* N_O in low-density a-InGaZnO₄ (4.75 g/cm³), charge -1, as a nitride ion, with N bonded to Ga at 1.86 Å, Zn at 1.92 Å, In at 2.16 Å, In at 2.18 Å: r2SCAN (remark: a learned potential made the glass) highest harmonic vibrational frequency of the defect atoms (host fixed) 715 cm^-1, AIM charge q(N) of that atom -1.56 e